First-principles data

formula  space group  system  theory  remark  result
sinoite (Si₂N₂O)  -  V(O)–F(O), charge +1  r²SCAN  -  mean QTAIM charge q(N) of 2 atoms 4.2 Å from the centre of the defect -2.29 e; mean QTAIM charge q(N) of 2 atoms 4.3 Å from the centre of the defect -2.30 e
β-Si₃N₄  P6₃/m  point defect Ti(Si), charge 0, atom: N with 3 Si at 1.75 Å, 3.0 Å from the defect  r²SCAN  -  ground-state Bader charge of N -2.31 e; Bader charge difference Δq of N (defective minus pristine crystal) 0.00 e
wurtzite GaN  P63mc  interstitial Pt, charge +2  r²SCAN  -  atoms-in-molecules (AIM) charge of one nitrogen atom 1.8 Å from the defect's center -1.05 e; mean QTAIM charge q(N) of 2 atoms 2.2 Å from the centre of the defect -1.50 e; mean QTAIM charge q(Ga) of 2 atoms 2.3 Å from the centre of the defect 1.48 e; atoms-in-molecules (AIM) charge of one gallium atom 2.6 Å from the defect's center 1.63 e; atoms-in-molecules (AIM) charge of one gallium atom 2.7 Å from the defect's center 1.61 e; mean QTAIM charge q(Ga) of 2 atoms 2.9 Å from the centre of the defect 1.62 e
amorphous SiO2 with 4.1 OH per nm²  -  N atom (in C16H41HfN4; bonded to 2 C and Hf; N-C 1.45 to 1.46 Å, N-Hf 2.08 Å; one of 2 alike) of reacted Hf(NEt2)4 (turned into C16H41HfN4 (with H from the slab, on O)), coverage 0.34 per nm²  r²SCAN on r²SCAN+rVV10 geometries  one small patch, and a learned potential made the glass; the surface is metastable, as it has a lower form; other products may be lower  ground-state Bader charge of N -1.29 e; Bader charge on core-ionised N, counting the hole's positive charge -1.21 e; screening electrons gained by the adsorbate with the core hole (Bader count, which overstates charge transfer) 0.07
uncovered (110) face of molybdenum  -  N atom (in C8H24N4Ta; bonded to 2 C and Ta, and to Mo of the surface; N-C 1.46 to 1.47 Å, N-Ta 2.15 Å, N-surface Mo 2.27 Å) of reacted Ta(NMe2)5 (split into C8H24N4Ta (on Mo) and C2H6N (on Mo)), coverage 0.89 per nm²  r²SCAN on r²SCAN+rVV10 geometries  other products may be lower  ground-state Bader charge of N -1.25 e; Bader charge on core-ionised N, counting the hole's positive charge -1.21 e; screening electrons gained by the adsorbate with the core hole (Bader count, which overstates charge transfer) 0.74
hydroxylated (-111) face of monoclinic-phase HfO₂ bearing 2.3 terminal and 2.3 bridging OH groups per square nanometer  -  N atom (bonded to 2 C and Si, and to Hf of the surface) of intact adsorbed SiMe3(NMe2), coverage 0.76 per nm²  r²SCAN on r²SCAN+rVV10 geometries  -  ground-state Bader charge of N -1.46 e; Bader charge on core-ionised N, counting the hole's positive charge -1.30 e; screening electrons gained by the adsorbate with the core hole (Bader count, which overstates charge transfer) 0.16
bare Ru(0001)  -  N atom (in C6H18N3Si; bonded to 2 C and Si, and to Ru of the surface; one of 2 alike) of reacted SiH(NMe2)3 (split into C6H18N3Si (on Ru) and H (on Ru)), coverage 0.99 per nm²  r²SCAN on r²SCAN+rVV10 geometries  other products may be lower  ground-state Bader charge of N -1.41 e; Bader charge on core-ionised N, counting the hole's positive charge -1.29 e; screening electrons gained by the adsorbate with the core hole (Bader count, which overstates charge transfer) 0.66
Al₂O₃(0001) (α phase, clean surface)  -  N atom (bonded to H and 2 Si, and to Al of the surface) of intact adsorbed SiMe3(NHSiMe3), coverage 0.73 per nm²  r²SCAN on r²SCAN+rVV10 geometries  -  ground-state Bader charge of N -2.00 e; Bader charge on core-ionised N, counting the hole's positive charge -1.59 e; screening electrons gained by the adsorbate with the core hole (Bader count, which overstates charge transfer) 0.12
gaseous tetrakis(ethylmethylamido)titanium (Ti(NEtMe)4)  -  N atom (bonded to 2 C and Ti; one of 4 alike), isolated molecule  r²SCAN on r²SCAN+rVV10 geometries  -  ground-state Bader charge of N -1.25 e; Bader charge on core-ionised N, counting the hole's positive charge -1.19 e; peak-to-peak variation of the initial-state nitrogen 1s shift among like atoms 0.15 eV
AlN(10-10) surface with every topmost Al capped by one NH₂ and every topmost N by one H  -  surface N atom (bonded to 3 Al, and to Al of the adsorbate; 1.7 Å below the adsorbate-free surface's top heavy atom) beside the adsorbed product of the step N-H* + AlCl3 → N-AlCl2* + HCl, coverage 1.08 per nm²  r²SCAN on r²SCAN+rVV10 geometries  the product may have lower forms  ground-state Bader charge of N -2.40 e; Bader charge on core-ionised N, counting the hole's positive charge -1.78 e
bare W(110)  -  N atom (in C8H24N4Ta; bonded to 2 C and Ta) of reacted Ta(NMe2)5 (split into C8H24N4Ta (on W) and C2H6N (on W)), coverage 0.88 per nm²  r²SCAN on r²SCAN+rVV10 geometries  other products may be lower; the hole is probably overscreened in this small cell; a charge-transfer final state, so the main line may lie higher  Bader charge on core-ionised N, counting the hole's positive charge -1.18 e; screening electrons gained by the adsorbate with the core hole (Bader count, which overstates charge transfer) 0.85
TiN(111)/orthorhombic Hf₀.₅Zr₀.₅O₂/TiN(111) stack  -  N atom (bonded to 3 Ti at 2.10 to 2.15 Å and 2 Zr at 2.15 to 2.19 Å; 3.6 Å from the defect's centre; 1.3 Å outside the electrode's outer plane that the polarization points towards) at Al on Ti's site (in the electrode's outer plane that the polarization points towards) in a stack  r²SCAN  one small model of the interface; includes a wider rearrangement of the stack; atoms move off their sites; the stack's own moments are left out  ground-state Bader charge of N -1.83 e